DFT results

Within r2SCAN+rVV10, Ga2Sb4O9 (P2_1, monoclinic) is found to have a net magnetic moment μ of 0.0 μB/atom.
Within r2SCAN meta-GGA, nickel tin germanide (Ni3SnGe2) (P6/mmm, hexagonal) is found to have a net magnetic moment μ of 0.0 μB/atom.